Simulation summary

Compound  Symmetry  System  Method  Remark  Isotropic hyperfine constant a(²⁵Mg) [MHz]  Axial component b of the ²⁵Mg hyperfine tensor (A_∥ = A_iso + 2b) [MHz]
MgO  Fm-3m  Ga on Mg's site next to Ga on Mg's site, charge -1, spin 1/2, about C2h symmetry, nucleus: Mg with 6 O at 2.01 to 2.12 Å, 4.24 Å from the atom with the most spin, mean of 4 alike  HSE06  this charge is never the stable one; the isotropic part lacks core polarization  -2.46  -0.22